Calculated properties

crystal; symmetry; functional; remark; result; experimental value
WCd2S4Br2; Cm; r2SCAN+rVV10; -; calculated E_gap 1.61 eV; -
MgK6O4; P63mc; AMSET (r2SCAN's bands fitted to HSE06's, with spin-orbit coupling); -; "hole mobility at 300 K (AMSET) 1 cm²/Vs; AMSET power factor S²σ at optimal hole doping at 300 K 4.8 μW/(cm K²); Seebeck coefficient calculated with AMSET at 300 K and a hole concentration of 10¹⁹ cm⁻³ 408 uV/K; AMSET electrical conductivity at 300 K for a hole concentration of 10¹⁹ cm⁻³ 3 S/cm; p-type zT_max at 300 K for an assumed κ_lat 0.13; hole mobility μh at 300 K along the second-highest-mobility axis (AMSET) 1 cm²/Vs"; -
Mo2Ru5BeB2; P4/mbm; r²SCAN; -; ΔEf -0.32 eV/atom; -
SnCoSc; Pnma; r²SCAN; -; average volume per atom 18.5 Å3/atom; -
IrAsS; Pmn21; r²SCAN; -; "ρ 9.78 g/cc; energy above the lowest-energy combination of other phases 39 meV per atom; E_coh per atom 4.96 eV/atom"; IrAsS (pyrite-type derivative): density 10.23 g/cm³ (298 K, X-ray density)
CuPbAsO4; P-1; r²SCAN; -; effective mass of electrons 0.77 m₀; -
AlBeRe3Si4; I4mm; LDA; -; "inverse absorption coefficient α⁻¹ at 30.4 nm from time-dependent density functional theory 74.2 nm; inverse absorption coefficient α⁻¹ at 58.4 nm from time-dependent density functional theory 11.4 nm; reflectivity at 30.4 nm (TDDFT) 0.33 %; reflectivity at 58.4 nm (TDDFT) 41.8 %"; -
ThPd5; P-62m; isotropic Eliashberg theory in PBEsol; -; isotropic Eliashberg Tc 0.0 K; -
TiMnCoPd; F-43m; r²SCAN; -; "maximum local moment m_max 3.93 μ_B; μ0M 1.20 T; unsigned degree of spin polarisation at EF 21 %; ferromagnetic stabilization energy relative to the lowest competing magnetic order 72 meV per magnetic atom"; -
Cu3NaS8; R-3; r²SCAN; -; average volume per atom 17.3 Å3/atom; -
Li5OBr3; P4/mmm; r²SCAN; -; average volume per atom 16.2 Å3/atom; -
anatase-type ZrO2; I41/amd; r²SCAN; without LO-TO splitting; ω_max(Γ) 621 cm^-1; ZrO2 (monoclinic, P21/c): highest zone-centre phonon 757 cm⁻¹ (highest Raman-active mode, Raman spectroscopy)